[DFT (r2SCAN)] initially bare Ge(100), with buckled dimers (p(2×2)), then modified (added HF: 3.1 per nm²), recoil ejection of GeF from the surface, kick along the outward normal to the group GeF as a whole, which has 3 Ge-Ge bonds to the surface and whose Ge lies 1.66 Å below the highest atom, 1.28 nm² cell at 0 K (remark: Bader's method divides the host's own bonds unreliably): QTAIM charge of the kicked Ge atom prior to the kick = 0.62 e, mean Bader charge ⟨q_Ge⟩ of its bonding partners before the recoil = 0.09 e